DFT results

According to r²SCAN, the (110) surface of Ni4CuAl3 [P4/mmm] (10.2 Å film) has a surface energy σ of 1.82 J/m2.
At the TM level, AlBN2(010) surface [Pc] (5.6 Å thick film) (remark: doubtful: it includes the strain energy of another functional's geometry) shows a surface energy σ of 2.47 J/m2.